Computed values

- gas-phase dissociation TiF4(OMe2) → TiF4 + Me2O: B2GP-PLYP-D3(BJ)//ωB97X-D3(BJ) (remark: not checked against measurements) bond dissociation energy at 0 K 0.67 eV
- Ru in the fcc-Cu Σ9(111)/(1̄1̄5)[11̄0] asymmetric tilt GB, most stable solute configuration, Γ = 1/1.00 atoms/nm²: r2SCAN meta-GGA shortest Ru-Cu distance from the solute 2.54 Å, Bader charge of the Ru solute -0.23 e, Hirshfeld magnetic moment of the Ru solute 0.00 μB, Voronoi volume of the Ru solute 12.8 Å³
- diffusion of the interstitial Cu along the Σ3 (112)[1-10] symmetric tilt grain boundary in rock-salt TiN: DFT (PBEsol) (remark: not checked against measurements) migration barrier (along [1-10]) 2.00 eV
- gaseous AsH(CF3), name: hydrido(trifluoromethyl)arsenic: ωB97M-V//ωB97X-D3(BJ) As 4p share of the orbital emptied by vertical ionization 94 %, root-mean-square radius of the orbital emptied by vertical ionization 1.5 Å
- non-crystalline In–Ga–Zn oxide with [In]:[Ga]:[Zn] = 4:2:3, In atom (bonded to 5 O; 3.40 Å from the defect) at interstitial H (charge -1; as a hydroxyl; nearest metals Ga at 2.2 Å, Zn at 2.2 Å, Ga at 2.5 Å, Zn at 2.6 Å and In at 3.1 Å): LAK on r2SCAN geometries (remark: such values missed their lab check, which had only other elements; a learned potential made the glass; metals trap two of the electrons, and in HSE06 such forms are almost never as stable as charge +1; includes a lasting rearrangement of the glass) quadrupole coupling C_Q of ¹¹⁵In -292 MHz
- low-density amorphous InGaZnO₄ (4.75 g/cm³), O atom (bonded to 2 Ga and 1 Zn at 1.84 to 1.95 Å), quenched, defect-free, sample ID 6: HSE06 on r2SCAN geometries (remark: such values missed their lab check; a learned potential made the glass) quadrupole coupling C_Q of ¹⁷O 4.94 MHz
- extra Ga atom in hydrogenated amorphous silicon carbide (SiC:H) with 42% H, εF = Eg/2, referenced to the VBM: PBEsol on r2SCAN geometries (remark: not checked against measurements; the glass is a bond-switching model; no lower charge was tried) most stable charge state 0.00 e
- wz-Al₀.₇₅Sc₀.₂₅N with a cation-site B concentration of 4.17%, zero external stress, random alloy modelled by one Al₃₄Sc₁₂B₂N₄₈ SQS: r2SCAN meta-GGA (remark: the same calculation in r2SCAN+rVV10 missed its lab check) electromechanical coupling kt² 13.8 %
- loss of Cl⁻ from gaseous MoO₂Cl⁻ to give MoO₂: ωB97M-V//ωB97X-D3(BJ) (remark: not checked against measurements; a ground state's spin is unsure) dissociation energy at 0 K 3.52 eV
- substitutional Mo at the Ir site 4.4 Å below the Al/Ir-terminated IrAl(110) surface: rev-vdW-DF2 height of Mo above the clean surface's top atoms -4.38 Å, displacement of Mo from the lattice site 0.05 Å, distance from Mo to the nearest Al 2.60 Å, distance from Mo to the nearest Ir 3.01 Å, Bader charge of Mo -1.19 e, largest displacement of a host atom 0.07 Å
- amorphous In-Ga oxide (In:Ga = 2:1), O atom (bonded to 3 In; 2.93 Å from the defect) at an O vacancy (charge +2; the missing O was bonded to 2 In and 1 Ga; nearest metals Ga at 1.8 Å, In at 2.5 Å, In at 2.6 Å, In at 2.9 Å and In at 3.4 Å): LAK on r2SCAN geometries (remark: such values missed their lab check; a learned potential made the glass; includes a lasting rearrangement of the glass) quadrupole coupling C_Q of ¹⁷O -3.93 MHz
- an adlayer of CH3CH(CH2)CH3 on Al-terminated γ-TiAl(110), 1.37 nm² cell: optB88-vdW//rev-vdW-DF2 (remark: not checked against measurements) mean formation energy per adsorbate (0.7 per nm², against CH4(g) and H2(g)) 2.30 eV
- freestanding anatase-phase (I41/amd) TiO₂ nanosheet with (001) faces and 6 cation layers, (2×2) surface cell of 57 Å², 6 HF adsorbed per side: r2SCAN+rVV10 (remark: not checked against measurements) mean bond length of O bound to 3 cations (at the surface) 1.96 Å, mean Bader charge of O bound to 3 cations (at the surface) -1.17 e, mean bond length of OH bound to 1 cation (at the surface) 1.88 Å, mean Bader charge of OH bound to 1 cation (at the surface) -0.57 e, mean Bader charge of H2O bound to no cations (at the surface) 0.07 e, mean Bader charge of OH3 bound to no cations (at the surface) 0.76 e
- Al₂O₃ film on the Al₀.₂₅Ga₀.₇₅N(0001) substrate, O atom (bonded to 3 Al at 1.85 to 1.90 Å; 2.4 Å from the defect's centre; 1.3 Å into the amorphous Al2O3 from the interface at the N face (000-1) of Al0.25Ga0.75N) at an O vacancy (charge +1; spin moment 1 μB; 3.2 Å into the amorphous Al2O3 from the interface at the N face (000-1) of Al0.25Ga0.75N) in a stack: HSE06 hybrid DFT (remark: one small model of the interface; the glass has partly ordered) intrinsic-atomic-orbital (IAO) charge of O (ground state) -0.87 e
- bare Ta(110) surface, reaction MoCl5 → MoCl4* + Cl*, lateral cell area: 1.23 nm²: r2SCAN+rVV10 (remark: not checked against measurements; the path is probably at a poor site) reaction energy (from the separated reactants to the adsorbed products) -8.54 eV
- interstitial O₂ in amorphous InGaZnO_x (In:Ga:Zn = 3:1:2), relative to gas-phase O₂ with the Fermi level at the bottom of the conduction band, in the configuration beside a void that for defect charge 0 is triplet O₂, one oxygen atom bonded to indium at 2.59 Å and the other to no metal: HSE06 (relaxed in HSE06) (remark: a learned potential made the glass; not checked against measurements, and a related check on crystals missed; without dispersion; one site in one model) formation energy (charge 0) 1.20 eV, formation energy (charge -1) 0.74 eV, formation energy (charge -2) 0.56 eV
- free pair of neutral neon and iridium atoms, lowest-energy state found, with respect to the isolated atoms: scalar-relativistic CCSD(T) (remark: not checked against measurements; lacks spin-orbit coupling, which matters here) interaction energy (1.1 Å apart) 52.79 eV, interaction energy (1.2 Å apart) 33.01 eV, interaction energy (1.3 Å apart) 20.67 eV, interaction energy (1.4 Å apart) 13.10 eV, interaction energy (1.5 Å apart) 8.304 eV, interaction energy (1.6 Å apart) 5.338 eV
- third intermediate in the aqueous cleavage of the Si-O bond of SiF3-OSi(OH)3 (a cluster model of SiO2) by NH3, 3 further explicit waters, etchant at 1 mol/L, associative path; at this point: adduct: ωB97M-V/SMD//B3LYP-D4 Si-O Wiberg bond order (bond to the leaving group) 0.58, intrinsic atomic orbital charge on the central Si 1.92 e, intrinsic atomic orbital charge on the leaving O -1.03 e, Si-N Wiberg bond order (new bond) 0.43
- wet-chemical oxidation of the Ge-Si bond in native-oxide-capped SiGe (Ge(OSiH₃)(SiH₃)₂-SiH₃ cluster) by aqueous H₂O₂, microsolvated by 3 additional H2O, c(etchant) = 1 mol/L, oxidation in multiple steps: r2SCAN-D4/SMD//B3LYP-D4 (remark: this method missed its lab check; ωB97M-V's barriers for Ge and SiGe are far above those from measured etch rates) Gibbs energy barrier at 25 °C (largest rise from the reactants or any minimum reached first) 81.7 kJ/mol, log10 of the Eyring rate per bond in s⁻¹ (25 °C, 1 mol/L of etchant) -1.5
- Li1 Nb1 O3 [R3c, rhombohedral], LiNbO₃ prototype, [101̄1] tensile loading, all other stresses zero: r2SCAN meta-GGA (remark: the structure may change to another form before the highest stress; past the first instability in r2SCAN) transverse strain (along [-12-10], at 10% tensile strain) -0.9 %, transverse strain (along [-12-10], at 11.2% tensile strain) -1.0 %, transverse strain (along [-12-10], at 12.5% tensile strain) -1.0 %, transverse strain (along [-12-10], at 15% tensile strain) -1.1 %, transverse strain (along [-12-10], at 17.5% tensile strain) -1.1 %, transverse strain (along [-12-10], at 20% tensile strain) -1.0 %
- AlH(CH3)Br adsorbed on Al-terminated Al3Ta(110): detailed balance with unit sticking on optB88-vdW//rev-vdW-DF2 (remark: the same calculation in rev-vdW-DF2 missed its lab check on binding energies) log10 of the desorption rate constant in s⁻¹ (200 °C) -3.2, log10 of the desorption rate constant in s⁻¹ (300 °C) 0.4, log10 of the desorption rate constant in s⁻¹ (400 °C) 2.9
- the gas-phase reaction Mo(NtBu)2(NH2)2 → Mo(NtBu)2(NH2) + NH2: PBE0-D3(BJ) (remark: not checked against measurements) bond dissociation enthalpy at 298 K 348.4 kJ/mol, reaction entropy at 298 K and 1 bar 170 J/(mol K)
- reaction SiH2SiH2* → 2 SiH2* on Co/Si-terminated CoSi(100) precovered with 12.8 Si per nm², simulation cell of 1.17 nm² in the surface plane: harmonic transition-state theory on r2SCAN+rVV10//rev-vdW-DF2 (remark: the same calculation in rev-vdW-DF2 missed its lab check on clean surfaces' barriers; the surface itself rearranges; the slab's lower magnetic state isn't used) log10 of the forward rate constant in s⁻¹ (200 °C) 0.9, log10 of the forward rate constant in s⁻¹ (300 °C) 3.1, log10 of the forward rate constant in s⁻¹ (400 °C) 4.6
- germanium (100) surface, 2×1 dimer reconstruction, with one hydrogen atom on each dimer atom, reaction Ge-H* + SiH2Cl2 → Ge-SiH2Cl* + HCl, lateral cell area 1.28 nm², under 10 Pa of gas: transition-state theory on r2SCAN+rVV10 (remark: this method missed its lab check on sticking probabilities; with estimated vibrations) log10 of the prefactor of the reaction from the adsorbed state in s⁻¹ (250 °C) 12.3, log10 of the rate constant of the reaction from the adsorbed state in s⁻¹ (250 °C) -3.4
- clean NiAl(110) surface after uptake of 17.3 Cl atoms/nm², lateral cell area of 0.92 nm²: r2SCAN+rVV10 (remark: a rebuilt layer, which a real surface needn't reach) mean Bader charge before the modification (surface Ni bonded to 1 Cl of the added atoms) -1.81 e, mean Bader charge after the modification (surface Ni bonded to 1 Cl of the added atoms) -1.34 e, mean length of the intact back bonds to Al before the modification (surface Ni bonded to 1 Cl of the added atoms) 2.440 Å, mean length of the intact back bonds to Al after the modification (surface Ni bonded to 1 Cl of the added atoms) 2.419 Å
- gas-phase reaction [Zr(OH)4]2 → 2 Zr(OH)4: a collision-limit estimate on PBE0-D3(BJ) (remark: not checked against measurements) log10 of an upper bound on the high-pressure rate constant in s⁻¹ (200 °C) 7.8, log10 of an upper bound on the high-pressure rate constant in s⁻¹ (300 °C) 10.2, log10 of an upper bound on the high-pressure rate constant in s⁻¹ (400 °C) 11.9
- P4mm BaTiO₃(001) slab between two SrO-terminated SrRuO₃(001) electrodes held at the same potential, 17 cation planes thick, ending in TiO2, cubic perovskite SrRuO3 strained to fit the film, abrupt single-domain model, with Zr in place of all the outermost cations at its top interface, polarized away from the top interface: HSE06 band edges on the r2SCAN+rVV10 line-up (remark: this method missed its lab check; a band edge is near the Fermi level in r2SCAN+rVV10, so carriers may spill into the film) electron barrier (interface that the polarization points away from) 1.28 eV, electron barrier (interface that the polarization points toward) 0.67 eV, hole barrier (interface that the polarization points away from) 2.04 eV, hole barrier (interface that the polarization points toward) 2.65 eV
- interstitial O in a stack of amorphous HfO₂ sandwiched between Ti₃AlC(001) electrodes, 1.2 Å from the outermost atomic plane of the electrode at interface 1, 7.2×10¹³ cm⁻²: HSE06 hybrid DFT (remark: one site in one model; run without spin; not checked against measurements) formation energy at the electrode's Fermi level (against O2 molecules) -4.72 eV
- D023-ZrGa₃ [I4/mmm, tetragonal], r2SCAN-optimized geometry: HSE06 + Boltzmann transport with a constant mean free path (remark: the same calculation in r2SCAN missed its lab check; so anisotropic that a polycrystal's value can lie far from the mean) apparent carrier density from the size of the mean Hall coefficient at 295 K 6.64 ×10²² cm⁻³, Hall mobility at 295 K per nm of mean free path 0.506 cm²/(V s)
- V_O near the interface of an amorphous Al₂O₃ layer on bixbyite In₂O₃(001), 2.4 Å into the bixbyite In2O3 from interface 1, total charge 0, reaction: the O vacancy + H2 → 2 H on its cations: r2SCAN meta-GGA (remark: one path at one site in one model; not checked against measurements) forward barrier 0.40 eV
- pristine Rh(111), surface Rh atom (bonded to 9 Rh, and to 2 C of the adsorbate; 0.2 Å above the adsorbate-free surface's top heavy atom; one of 2 alike) beside the adsorbed product of the step RuCp2 → Ru(C5H5)* + C5H5*, at a coverage of 1.01/nm²: RPBE ΔSCF on r2SCAN+rVV10 geometries (remark: its lab check passed, but had no case like this; the product may have lower forms) core-level Rh 3d5/2 binding energy (from the Fermi level, calibrated to one measured line) 307.19 eV, core-level Rh 3d5/2 binding-energy shift (relative to the substrate's own line) -0.03 eV
- an O vacancy near the interface of amorphous La2O3 on amorphous SiO2, 0.5 Å into the amorphous La2O3 from interface 1, total charge +1, reaction: H in the O vacancy → the vacancy + H on a nearby anion: r2SCAN + transition-state theory with a kT/h prefactor (remark: one path at one site in one model; not checked against measurements) log10 of the zero-point-corrected forward rate per second (at 125 °C) -1.8, log10 of the zero-point-corrected forward rate per second (at 400 °C) 4.4, log10 of the zero-point-corrected reverse rate per second (at 125 °C) 6.4, log10 of the zero-point-corrected reverse rate per second (at 400 °C) 9.3